DFT results

Q: What does PET-MAD-S 1.6 (machine-learned potential) give for the neutral B vacancy (next to 1 As, 2 P and 1 Sb) in B4PAs2Sb [Cm, monoclinic] (48-atom cell, from the pure elements)?
A: The defect formation energy is 2.49 eV.

Task: estimate the SCAN result for a neutral Sr interstitial in Sr3Mg4Y [P4/mmm, tetragonal] (32-atom cell, from the pure elements) (remark: doubtful: it includes the strain energy of another functional's geometry).
Answer: defect formation energy 2.29 eV

Task: estimate the r2SCAN+D3(BJ)-ATM result for the neutral Mg vacancy (site 3 of 3) in Li4Mg2SiGe [Cmm2, orthorhombic] (32-atom cell, from the pure elements) (remark: doubtful).
Answer: defect formation energy 0.52 eV

Q: What does DFT (PBEsol) give for a neutral Sb antisite on the Br site (site 2 of 3) in Sr4SbBr5 [C2/m, monoclinic] (30-atom cell, from the pure elements)?
A: The defect formation energy is 3.77 eV.

Task: estimate the HSE06 hybrid DFT result for the neutral Ta vacancy (next to 1 Nb and 7 W) in ordered Ta0.75Nb0.25W2 [P3m1, trigonal] (36-atom cell, from the pure elements) (remark: doubtful: it includes the strain energy of another functional's geometry).
Answer: defect formation energy 4.42 eV

Q: What does r2SCAN+D3(BJ) give for the neutral F vacancy (site 4 of 6) in AuSb2F12 [P-1, triclinic] (30-atom cell, from the pure elements) (remark: doubtful: it includes the strain energy of another functional's geometry)?
A: The defect formation energy is 2.70 eV.

Q: What does HSE06 hybrid DFT give for a neutral Pd antisite on the Au site in Sc4PdAu2Ga [R-3m, rhombohedral] (32-atom cell, from the pure elements) (remark: doubtful: it includes the strain energy of another functional's geometry)?
A: The defect formation energy is -0.51 eV.

Q: What does HSE06+D3(BJ) give for a neutral Te antisite on the Zn site in zinc telluride (ZnTe) [P-3m1, trigonal] (36-atom cell, Zn-rich) (remark: doubtful: it includes the strain energy of another functional's geometry)?
A: The defect formation energy is 3.48 eV.

Task: estimate the r2SCAN meta-GGA result for the neutral Zr vacancy (site 1 of 3) in YZr5Zn6 [Immm, orthorhombic] (24-atom cell, from the pure elements).
Answer: defect formation energy 2.06 eV

Task: estimate the PET-OMat-S (machine-learned potential) result for a neutral As interstitial in In2Al2AsSb3 [P1, triclinic] (32-atom cell, from the pure elements).
Answer: defect formation energy 1.56 eV

Q: What does DFT (PBEsol) give for a neutral H interstitial in Cu7P [Fm-3m] (32-atom cell, Cu-rich)?
A: The defect formation energy is 0.48 eV.

Q: What does r2SCAN+SOC give for neutral N in an interstitial position in SrIr2Si2 [I4/mmm, tetragonal] (25-atom cell, from the pure elements)?
A: The defect formation energy is -1.73 eV.

Task: estimate the r2SCAN meta-GGA result for a neutral Al antisite on the Ti site (next to 6 Al, 4 Pd and 4 Ti) in Ti3Pd2Al2 [R-3m, rhombohedral] (28-atom cell, from the pure elements).
Answer: defect formation energy -0.15 eV

Task: estimate the PET-OMat-S (machine-learned potential) result for a neutral In antisite on the Au site in AuInSb [F-43m, cubic] (48-atom cell, from the pure elements).
Answer: defect formation energy 0.46 eV

Q: What does SevenNet-l3i5 (machine-learned potential) give for a neutral W vacancy (10-fold site) in W2B3 [Imm2] (25-atom cell, B-rich)?
A: The defect formation energy is 0.74 eV.

Q: What does r2SCAN meta-GGA give for the neutral P vacancy (site 1 of 4) in Ga6AlN3P4 [R3m, rhombohedral] (42-atom cell, from the pure elements)?
A: The defect formation energy is 2.47 eV.